Calculated properties

* Ga2Ir3Se4 in P21/c: r²SCAN calculated energy band gap 0.24 eV
* Cd30SnSe24S8 in P-43m: HSE06 calculated energy band gap 1.36 eV